Simulation summary

- CoAl (Pm-3m), interstitial He atom, lowest-energy site, He coordinated by 2 Co: r2SCAN (remark: run without spin, though r2SCAN would give the crystal moments) nearest He–Co separation 1.62 Å, He offset from the nearest ideal Co position 1.41 Å